ZnLi₆O₄ in No. 137 / DFT (r2SCAN) / Fröhlich electron–LO-phonon coupling constant α for the conduction band: 2.26 / Eb of the large electron polaron: 180.2 meV / electron large-polaron effective mass: 0.944 m₀ / mean longitudinal optical phonon energy ħω_LO: 77 meV / high-frequency dielectric constant ε∞ used in the polaron model: 2.98 / static dielectric constant ε0 in the Fröhlich polaron model: 8.3